Simulation summary

Calculations on CsBaP in P4/nmm, #129 with GGA-PBEsol (remark: without LO-TO splitting) yield a highest phonon wavenumber at q = 0 (without LO–TO splitting) of 200 cm^-1.